| Formula | Space group | System | Functional | Remark | Result |
|---|---|---|---|---|---|
| PtPdSi2 | P2_1/m, no. 11 | - | DFT (PBE) | - | density of states within about 0.4 eV of the Fermi level 0.267 states/eV per atom |
| Fe2Co3Ni3 | Pmc2_1, no. 26 | +5.4% shear deformation between [001] and [010] | DFT (LDA) | - | density of states within about 0.4 eV of the Fermi level 1.018 states/eV per atom; spin polarisation near the Fermi level -31.19 %; largest spin moment on one atom 2.635 μB |
| HfZrTaNbS8 | P2/m, no. 10 | - | PBE+D3(BJ) | doubtful | density of states within about 0.4 eV of the Fermi level 0.369 states/eV per atom |
| Ni5Te8 | P-3m1, no. 164 | - | DFT (PBEsol) | - | density of states within about 0.4 eV of the Fermi level 0.610 states/eV per atom |